Computed values

| compound | space group | theory | density of states within about 0.4 eV of the Fermi energy [states/eV per atom] |
|---|---|---|---|
| trigonal AlGa5PN5 | No. 156 | HSE06 | 0.031 |